## methylated amorphous SiO$_{2}$ as a model for SiOCH, with 2.8 Si–CH$_{3}$ nm⁻² and 1.4 OH nm⁻², reaction C4H10O3P* + H2 → BuPO3H2 + H* at a full inhibitor layer of butylphosphonic acid (bound by BuPO3H2 + OH* → PC4H10O3* + H2O; 0.7 per nm²), 10 Pa gas pressure, 1.45 nm² cell
transition-state theory on rev-vdW-DF2//r²SCAN+rVV10 results
remark: r2SCAN+rVV10 missed its lab check on layers' densities and losses; one patch of a glass that a learned potential made; the slab may have a lower form
log10 of the net rate per site in s⁻¹ at 150 °C, for this reaction in the absence of competing ones: -16.3
log10 of the net rate per site in s⁻¹ at 250 °C, for this reaction in the absence of competing ones: -12.8
log10 of the net rate per site in s⁻¹ at 350 °C, for this reaction in the absence of competing ones: -10.4
log10 of the net rate per site in s⁻¹ at 450 °C, for this reaction in the absence of competing ones: -8.6

## low-density a-InGaZnO$_{4}$ (ρ = 5.53 g/cm³), In atom (bonded to 6 O at 2.05 to 2.42 Å), quenched, defect-free, sample ID 5
LAK on r²SCAN geometries results
remark: such values missed their lab check, which had only other elements; a learned potential made the glass
indium-115 quadrupolar coupling C_Q: 171 MHz

## an adlayer of N(CH3)2 on Si-terminated NbSi2(10-12), 1.53 nm² cell
rev-vdW-DF2 results
remark: the surface itself rearranges; a forced packing, past saturation; may be far too high, as forms that rebuild the surface were set aside
surface work function at 7.8 adsorbates/nm²: 3.27 eV
q$_{Bader}$ per adsorbate (average, 7.8 nm⁻²): -0.70 e

## clean RuAl(110), Mo atom (bonded to 6 C, and to 2 Al of the surface) of intact adsorbed Mo(CO)6, θ = 1.00 nm⁻²
PBEsol ΔSCF on r²SCAN+rVV10 geometries results
remark: its lab check passed, but had no case like this; its calibration, in a metal, may not carry over; at best metastable, as a reacted form is lower; less sure for a transition metal in a compound
binding energy of the Mo 3d5/2 photoemission line (zero at the Fermi level, calibrated using one measured line): 227.72 eV

## amorphous HfO$_{2}$ surface bearing 6.7 OH groups per nm², reaction butanal → butanal* (bound by its C and its O), simulation cell cross-section 1.19 nm²
optB88-vdW//r²SCAN+rVV10 results
remark: not checked against measurements; one patch of a glass that a learned potential made
ΔE, separated reactants → adsorbed products: -0.81 eV

## RP Sr$_{4}$Ti$_{3}$O$_{10}$, (001) film at +1% biaxial strain, space group Cmce
LDA results
remark: not checked against measurements; one mode may be slightly unstable
ΔE$_{strain}$ relative to the unstrained structure: 39.0 meV per formula unit
½(σ$_{11}$ + σ$_{22}$) in the film plane (positive when tensile): 3.0 GPa

## gas-phase reaction RuF4 → RuF3 + F
r²SCAN-D4//PBE0-D3(BJ) results
remark: not checked against measurements
ΔH$_{diss}$(298 K) of the bond: 388.4 kJ/mol

## Sc-substituted rutile TiO$_{2}$ with interstitial hydrogen (8-f.u. supercell, 2 Sc_Ti, 2 H_i), lowest-energy configuration found, relaxed to zero stress, space group P1, ideal rutile axes with a ≤ b, single domain at 0 K and constant strain
PBEsol results
remark: the same calculation in r2SCAN+rVV10 missed its lab check; undoped rutile TiO2 comes out much too soft
average static dielectric constant: 44.6
total (electronic + ionic) dielectric constant along a: 43.0
static dielectric constant along b: 43.4
static dielectric tensor component ε$_{cc}$: 47.3

## CH$_{2}$* dissociation to CH* + H* over the Ru/Si-terminated CsCl-type RuSi(110) slab
harmonic transition-state theory on RPBE//rev-vdW-DF2 results
log10 of the forward rate coefficient in s⁻¹ at 200 °C: 10.7
log10 of the forward rate coefficient in s⁻¹ at 300 °C: 11.2
log10 of the forward rate coefficient in s⁻¹ at 400 °C: 11.5
common logarithm of the rate constant of the back reaction in s⁻¹ per site, at 300 °C and unit coverages: 11.2

## an extra Ru atom in amorphous TiO2, charge +3, Fermi level at mid-gap, mean over cells' lowest sites
PBEsol on r²SCAN geometries results
remark: not checked against measurements; a learned potential made the glass
solution energy referenced to bulk Ru: -0.01 eV
insertion energy relative to an isolated Ru atom: -7.78 eV

## GaN (P6$_{3}$mc, hexagonal), Na occupying an interstitial site at the IDB* polarity inversion boundary parallel to (10$\bar{1}$0), q = +1
HSE06 on r²SCAN geometries results
remark: not checked against measurements
ΔE$_{seg}$, most favourable site in the fault, negative values favouring segregation: -1.146 eV

## Al adatom on Cu(111), adsorbed without reacting with the surface
RPBE results
remark: the same calculation in r2SCAN+rVV10 missed its lab check
−E$_{ads}$, relative to the free atom (positive for stable adsorption): 2.64 eV